DFT results

formula; space group; method; remark; largest spin moment on one atom [μB]
MnZrBa2O6; No. 225; PBEsol+U; not the ground state; 3.026